{"formula": "TaNbAsP", "sg": "Imm2", "case": "+3% biaxial strain in the (010) plane", "xc": "DFT (PBE)", "calculated bandgap [eV]": 0.00}